Crystal & Symmetry & Case & Theory & Remark & DOS within ~0.4 eV of E_F [states/eV per atom] \\
\hline
Sc3Se & P1 & neutral Sc vacancy (13-fold site), 32-atom cell & DFT (PBEsol) & doubtful: it relaxed to a cell whose proportions differ from the given one's by over 8% & 1.186 \\